Task: estimate the r2SCAN+rVV10 result for Cs4RbCl5 (space group Immm, no. 71).
Answer: average electron effective mass 0.43 m_e